Simulation summary

crystal, case, theory, remark, result
amorphous In-Ga-Zn oxide (In:Ga:Zn = 2:1:3), "O atom (neighbours In at 2.16 Å (which has 6 O), In at 2.17 Å (6 O), In at 2.19 Å (5 O), In at 2.20 Å (5 O); 2.98 Å from the defect) at an O vacancy (charge +2; the missing O was bonded to 2 In and 2 Zn; nearest metals In at 2.3 Å, In at 2.6 Å, Zn at 2.7 Å, Zn at 3.0 Å and Zn at 3.1 Å), 1 eV broadening, energy scale calibrated to ZnO's measured peak", LAK with a full core hole on r2SCAN geometries, such values missed their lab check; a learned potential made the glass, onset of the O K-edge absorption (where the cross-section reaches 0.25 Mb) 531.51 eV; centroid of the O K-edge absorption (over 528 to 548 eV) 538.11 eV; peak energy of the O K-edge absorption (1st of 3 peaks) 532.9 eV; peak energy of the O K-edge absorption (2nd of 3 peaks) 538.0 eV; peak energy of the O K-edge absorption (3rd of 3 peaks) 540.5 eV
amorphous InGaZnO4 of low density (5.53 g/cm³), "O atom (neighbours Zn at 1.91 Å (which has 5 O), Zn at 1.95 Å (5 O), In at 2.19 Å (6 O), In at 2.49 Å (5 O)), defect-free, quenched sample 7, 1 eV broadening, energy scale calibrated to ZnO's measured peak", r2SCAN with a full core hole, such values missed their lab check; a learned potential made the glass, onset of the O K-edge absorption (where the cross-section reaches 0.25 Mb) 531.56 eV; centroid of the O K-edge absorption (over 528 to 548 eV) 538.47 eV; peak energy of the O K-edge absorption (1st of 5 peaks) 532.9 eV; peak energy of the O K-edge absorption (2nd of 5 peaks) 534.6 eV; peak energy of the O K-edge absorption (3rd of 5 peaks) 537.3 eV; peak energy of the O K-edge absorption (4th of 5 peaks) 541.5 eV
amorphous In-Ga-Zn-O (In:Ga:Zn = 3:1:2), "O atom (neighbours Ga at 1.85 Å (which has 4 O), Zn at 2.06 Å (4 O), In at 2.08 Å (5 O)), pristine, quenched model 6, 1 eV broadening, energies calibrated against the measured ZnO peak", r2SCAN with half a core hole, such values missed their lab check; a learned potential made the glass, onset of the O K-edge absorption (where the cross-section reaches 0.25 Mb) 531.70 eV; centroid of the O K-edge absorption (over 528 to 548 eV) 538.61 eV; peak energy of the O K-edge absorption (1st of 2 peaks) 534.2 eV; peak energy of the O K-edge absorption (2nd of 2 peaks) 536.1 eV
amorphous Ga-Zn oxide (Ga:Zn = 1:5), "O atom (neighbours Zn at 1.95 Å (which has 4 O), Zn at 1.97 Å (4 O), Zn at 1.97 Å (4 O), Zn at 2.00 Å (4 O)), defect-free, quenched sample 2, 1 eV broadening, energy scale calibrated to ZnO's measured peak", LAK with a full core hole on r2SCAN geometries, such values missed their lab check; a learned potential made the glass, onset of the O K-edge absorption (where the cross-section reaches 0.25 Mb) 532.33 eV; centroid of the O K-edge absorption (over 528 to 548 eV) 538.35 eV; peak energy of the O K-edge absorption (the only peak) 535.1 eV
amorphous In-Ga-Zn oxide (In:Ga:Zn = 2:1:2), "O atom (neighbours Ga at 1.86 Å (which has 5 O), In at 2.13 Å (5 O), In at 2.17 Å (6 O)), defect-free, quenched sample 5, 1 eV broadening, energy scale calibrated to ZnO's measured peak", r2SCAN with a full core hole, such values missed their lab check; a learned potential made the glass, onset of the O K-edge absorption (where the cross-section reaches 0.25 Mb) 531.40 eV; centroid of the O K-edge absorption (over 528 to 548 eV) 538.40 eV; peak energy of the O K-edge absorption (1st of 2 peaks) 533.0 eV; peak energy of the O K-edge absorption (2nd of 2 peaks) 538.4 eV
amorphous GaZnO_x (Ga/Zn = 2/1), "O atom (neighbours Ga at 1.81 Å (which has 4 O), Zn at 1.93 Å (4 O), Zn at 2.01 Å (4 O)), pristine, quenched model 4, 1 eV broadening, energies calibrated against the measured ZnO peak", LAK with a full core hole on r2SCAN geometries, such values missed their lab check; a learned potential made the glass, onset of the O K-edge absorption (where the cross-section reaches 0.25 Mb) 532.01 eV; centroid of the O K-edge absorption (over 528 to 548 eV) 538.42 eV; peak energy of the O K-edge absorption (1st of 2 peaks) 533.6 eV; peak energy of the O K-edge absorption (2nd of 2 peaks) 537.7 eV
amorphous In-Ga-Zn oxide (In:Ga:Zn = 2:3:1), "O atom (neighbours In at 2.17 Å (which has 5 O), In at 2.21 Å (6 O), In at 2.21 Å (5 O), In at 2.23 Å (6 O)), defect-free, quenched sample 7, 1 eV broadening, energy scale calibrated to ZnO's measured peak", r2SCAN with a full core hole, such values missed their lab check; a learned potential made the glass, onset of the O K-edge absorption (where the cross-section reaches 0.25 Mb) 531.45 eV; centroid of the O K-edge absorption (over 528 to 548 eV) 538.56 eV; peak energy of the O K-edge absorption (1st of 3 peaks) 532.6 eV; peak energy of the O K-edge absorption (2nd of 3 peaks) 535.4 eV; peak energy of the O K-edge absorption (3rd of 3 peaks) 540.0 eV
amorphous In-Zn oxide (In:Zn = 5:1), "O atom (neighbours In at 2.09 Å (which has 5 O), In at 2.11 Å (6 O), In at 2.15 Å (6 O)), defect-free, quenched sample 4, 1 eV broadening, energy scale calibrated to ZnO's measured peak", r2SCAN with a full core hole, such values missed their lab check; a learned potential made the glass, onset of the O K-edge absorption (where the cross-section reaches 0.25 Mb) 530.88 eV; centroid of the O K-edge absorption (over 528 to 548 eV) 538.18 eV; peak energy of the O K-edge absorption (1st of 3 peaks) 533.3 eV; peak energy of the O K-edge absorption (2nd of 3 peaks) 538.2 eV; peak energy of the O K-edge absorption (3rd of 3 peaks) 539.7 eV
amorphous InGaO_x (In/Ga = 2/1), "O atom (neighbours Ga at 1.91 Å (which has 4 O), Ga at 1.92 Å (4 O), In at 2.24 Å (6 O), In at 2.26 Å (6 O)), pristine, quenched model 1, 1 eV broadening, energies calibrated against the measured ZnO peak", r2SCAN with half a core hole, such values missed their lab check; a learned potential made the glass, onset of the O K-edge absorption (where the cross-section reaches 0.25 Mb) 532.84 eV; centroid of the O K-edge absorption (over 528 to 548 eV) 538.91 eV; peak energy of the O K-edge absorption (1st of 3 peaks) 534.9 eV; peak energy of the O K-edge absorption (2nd of 3 peaks) 536.7 eV; peak energy of the O K-edge absorption (3rd of 3 peaks) 545.5 eV
amorphous InZnO_x (In/Zn = 2/1), "O atom (neighbours In at 2.07 Å (which has 5 O), In at 2.14 Å (6 O), In at 2.20 Å (6 O)), pristine, quenched model 5, 1 eV broadening, energies calibrated against the measured ZnO peak", LAK with a full core hole on r2SCAN geometries, such values missed their lab check; a learned potential made the glass, onset of the O K-edge absorption (where the cross-section reaches 0.25 Mb) 530.91 eV; centroid of the O K-edge absorption (over 528 to 548 eV) 538.21 eV; peak energy of the O K-edge absorption (1st of 2 peaks) 533.1 eV; peak energy of the O K-edge absorption (2nd of 2 peaks) 538.7 eV
amorphous In-Ga-Zn-O (In:Ga:Zn = 5:1:6), "O atom (of a hydroxyl; neighbours Zn at 1.96 Å (which has 4 O), Zn at 1.99 Å (4 O), In at 2.18 Å (4 O); H at 1.008 Å; 1.01 Å from the defect) at interstitial H (charge +1; as a hydroxyl; nearest metals Zn at 2.4 Å, Zn at 2.4 Å, In at 2.6 Å, Ga at 2.7 Å and In at 2.9 Å), 1 eV line broadening, absolute energy scale set by the measured peak of ZnO", LAK with a full core hole on r2SCAN geometries, such values missed their lab check; a learned potential made the glass, onset of the O K-edge absorption (where the cross-section reaches 0.25 Mb) 533.91 eV; centroid of the O K-edge absorption (over 528 to 548 eV) 539.62 eV; peak energy of the O K-edge absorption (the only peak) 539.4 eV
amorphous In-Zn oxide (In:Zn = 1:3), "O atom (neighbours Zn at 1.90 Å (which has 4 O), Zn at 1.92 Å (4 O), Zn at 2.01 Å (4 O), Zn at 2.06 Å (5 O)), defect-free, quenched sample 5, 1 eV broadening, energy scale calibrated to ZnO's measured peak", r2SCAN with a full core hole, such values missed their lab check; a learned potential made the glass, onset of the O K-edge absorption (where the cross-section reaches 0.25 Mb) 532.03 eV; centroid of the O K-edge absorption (over 528 to 548 eV) 538.96 eV; peak energy of the O K-edge absorption (1st of 3 peaks) 534.4 eV; peak energy of the O K-edge absorption (2nd of 3 peaks) 542.1 eV; peak energy of the O K-edge absorption (3rd of 3 peaks) 544.6 eV
amorphous GaZnO_x (Ga/Zn = 1/2), "O atom (neighbours Zn at 1.84 Å (which has 3 O), Zn at 1.98 Å (4 O), Zn at 2.00 Å (4 O), Zn at 2.02 Å (4 O); 3.3 Å from the defect) at an O vacancy (charge +2; the missing O was bonded to 4 Zn; nearest metals Zn at 2.4 Å, Zn at 2.5 Å, Zn at 2.7 Å, Zn at 2.8 Å and Zn at 3.2 Å), 1 eV line broadening, absolute energy scale set by the measured peak of ZnO", r2SCAN with half a core hole, such values missed their lab check; a learned potential made the glass, onset of the O K-edge absorption (where the cross-section reaches 0.25 Mb) 531.79 eV; centroid of the O K-edge absorption (over 528 to 548 eV) 539.07 eV; peak energy of the O K-edge absorption (1st of 3 peaks) 533.5 eV; peak energy of the O K-edge absorption (2nd of 3 peaks) 536.2 eV; peak energy of the O K-edge absorption (3rd of 3 peaks) 545.6 eV
amorphous InZnO_x (In/Zn = 1/2), "O atom (neighbours Zn at 1.95 Å (which has 4 O), Zn at 1.97 Å (4 O), In at 2.17 Å (5 O), In at 2.48 Å (6 O)), pristine, quenched model 6, 1 eV broadening, energies calibrated against the measured ZnO peak", LAK with a full core hole on r2SCAN geometries, such values missed their lab check; a learned potential made the glass, onset of the O K-edge absorption (where the cross-section reaches 0.25 Mb) 531.34 eV; centroid of the O K-edge absorption (over 528 to 548 eV) 538.19 eV; peak energy of the O K-edge absorption (1st of 2 peaks) 533.8 eV; peak energy of the O K-edge absorption (2nd of 2 peaks) 537.9 eV
amorphous InGaO_x (In/Ga = 1/1), "O atom (neighbours Ga at 1.88 Å (which has 4 O), Ga at 1.91 Å (5 O), In at 2.16 Å (5 O)), pristine, quenched model 5, 1 eV broadening, energies calibrated against the measured ZnO peak", r2SCAN with half a core hole, such values missed their lab check; a learned potential made the glass, onset of the O K-edge absorption (where the cross-section reaches 0.25 Mb) 532.28 eV; centroid of the O K-edge absorption (over 528 to 548 eV) 538.94 eV; peak energy of the O K-edge absorption (1st of 2 peaks) 535.9 eV; peak energy of the O K-edge absorption (2nd of 2 peaks) 541.1 eV
amorphous In-Ga-Zn oxide (In:Ga:Zn = 1:2:1), "O atom (neighbours Ga at 1.84 Å (which has 4 O), Ga at 1.90 Å (5 O), In at 2.39 Å (5 O)), defect-free, quenched sample 6, 1 eV broadening, energy scale calibrated to ZnO's measured peak", r2SCAN with a full core hole, such values missed their lab check; a learned potential made the glass, onset of the O K-edge absorption (where the cross-section reaches 0.25 Mb) 531.79 eV; centroid of the O K-edge absorption (over 528 to 548 eV) 538.34 eV; peak energy of the O K-edge absorption (1st of 2 peaks) 534.9 eV; peak energy of the O K-edge absorption (2nd of 2 peaks) 543.7 eV
amorphous In-Ga-Zn oxide (In:Ga:Zn = 2:1:1), "O atom (neighbours Zn at 1.87 Å (which has 4 O), Ga at 1.95 Å (5 O), Zn at 2.07 Å (4 O), In at 2.28 Å (5 O); 2.17 Å from the defect) at an O vacancy (charge +2; the missing O was bonded to 1 In, 1 Ga and 2 Zn; nearest metals Zn at 1.9 Å, Ga at 2.0 Å, In at 2.0 Å, Zn at 2.7 Å and Zn at 3.7 Å), 1 eV broadening, energy scale calibrated to ZnO's measured peak", r2SCAN with half a core hole, such values missed their lab check; a learned potential made the glass; includes a lasting rearrangement of the glass, onset of the O K-edge absorption (where the cross-section reaches 0.25 Mb) 531.71 eV; centroid of the O K-edge absorption (over 528 to 548 eV) 538.93 eV; peak energy of the O K-edge absorption (1st of 3 peaks) 534.6 eV; peak energy of the O K-edge absorption (2nd of 3 peaks) 542.3 eV; peak energy of the O K-edge absorption (3rd of 3 peaks) 544.7 eV
amorphous InZnO_x (In/Zn = 1/5), "O atom (neighbours Zn at 1.94 Å (which has 4 O), Zn at 1.95 Å (4 O), Zn at 2.09 Å (5 O), In at 2.15 Å (5 O)), pristine, quenched model 4, 1 eV broadening, energies calibrated against the measured ZnO peak", LAK with a full core hole on r2SCAN geometries, such values missed their lab check; a learned potential made the glass, onset of the O K-edge absorption (where the cross-section reaches 0.25 Mb) 531.60 eV; centroid of the O K-edge absorption (over 528 to 548 eV) 538.59 eV; peak energy of the O K-edge absorption (1st of 2 peaks) 534.3 eV; peak energy of the O K-edge absorption (2nd of 2 peaks) 538.4 eV
amorphous In-Ga-Zn oxide (In:Ga:Zn = 1:4:1), "O atom (neighbours Ga at 1.82 Å (which has 4 O), Ga at 1.85 Å (4 O), Ga at 1.97 Å (6 O)), defect-free, quenched sample 8, 1 eV broadening, energy scale calibrated to ZnO's measured peak", LAK with a full core hole on r2SCAN geometries, such values missed their lab check; a learned potential made the glass, onset of the O K-edge absorption (where the cross-section reaches 0.25 Mb) 532.74 eV; centroid of the O K-edge absorption (over 528 to 548 eV) 538.85 eV; peak energy of the O K-edge absorption (1st of 3 peaks) 534.9 eV; peak energy of the O K-edge absorption (2nd of 3 peaks) 537.9 eV; peak energy of the O K-edge absorption (3rd of 3 peaks) 540.1 eV
amorphous In-Ga-Zn-O (In:Ga:Zn = 3:2:1), "O atom (neighbours In at 2.03 Å (which has 5 O), In at 2.07 Å (6 O), In at 2.09 Å (5 O)), pristine, quenched model 1, 1 eV broadening, energies calibrated against the measured ZnO peak", LAK with a full core hole on r2SCAN geometries, such values missed their lab check; a learned potential made the glass, onset of the O K-edge absorption (where the cross-section reaches 0.25 Mb) 530.76 eV; centroid of the O K-edge absorption (over 528 to 548 eV) 538.54 eV; peak energy of the O K-edge absorption (1st of 4 peaks) 532.5 eV; peak energy of the O K-edge absorption (2nd of 4 peaks) 535.5 eV; peak energy of the O K-edge absorption (3rd of 4 peaks) 538.0 eV; peak energy of the O K-edge absorption (4th of 4 peaks) 541.0 eV
amorphous In-Ga oxide (In:Ga = 1:2), "O atom (of a hydroxyl; neighbours Ga at 1.96 Å (which has 5 O), In at 2.23 Å (6 O); H at 0.971 Å; 0.97 Å from the defect) at interstitial H (charge +1; as a hydroxyl; nearest metals Ga at 2.5 Å, Ga at 2.7 Å, Ga at 2.7 Å, In at 2.7 Å and Ga at 3.3 Å), 1 eV broadening, energy scale calibrated to ZnO's measured peak", r2SCAN with a full core hole, such values missed their lab check; a learned potential made the glass, onset of the O K-edge absorption (where the cross-section reaches 0.25 Mb) 533.69 eV; centroid of the O K-edge absorption (over 528 to 548 eV) 539.41 eV; peak energy of the O K-edge absorption (1st of 2 peaks) 535.5 eV; peak energy of the O K-edge absorption (2nd of 2 peaks) 538.8 eV